## dissociation of an isolated SiOI molecule into SiO and I⁻ upon capture of a free electron
ωB97M-V//ωB97X-D3(BJ) results
remark: not checked against measurements
thermochemical threshold Eth(0 K): -2.57 eV

## H2O(ad) + O(ad) → 2 OH(ad) on RuAl(100) (Al termination)
RPBE//rev-vdW-DF2 results
remark: not checked against measurements
ΔEr (each adsorbed species calculated separately): -1.01 eV

## bare TiN(100) surface, O atom (bonded to C, and to Ti of the surface; accepting an H bond from O) of intact adsorbed hexafluoroacetylacetone (enol), coverage 0.86 per nm²
r2SCAN ΔSCF on r2SCAN+rVV10 geometries results
remark: its lab check passed, but had no case like this; at best metastable, as a reacted form is lower
O 1s BE (vs. EF, one-point calibration to experiment): 531.57 eV

## amorphous gallium zinc oxide with an atomic Ga:Zn ratio of 1:1, Ga atom (bonded to 4 O; 3.76 Å from the defect) at interstitial H (charge -1; as H on metal; nearest metals Zn at 1.7 Å, Zn at 1.9 Å, Ga at 2.4 Å, Ga at 3.2 Å and Zn at 3.3 Å)
HSE06 on r2SCAN geometries results
remark: such values missed their lab check; a learned potential made the glass; usually not the lowest form at this charge; the sign means little, as η is near 1
⁷¹Ga quadrupolar coupling constant C_Q: 13.9 MHz